DFT results

Formula & Symmetry & Theory & Remark & Enthalpy of mixing ΔH_mix from the C2/m end members Sc3Au2Zn4 and Sc3Au2Al4 [meV atom⁻¹] \\
\hline
Sc3Au2AlZn3 & Cm & HISS+SOC & doubtful: it includes the strain energy of another functional's geometry & -13.10 \\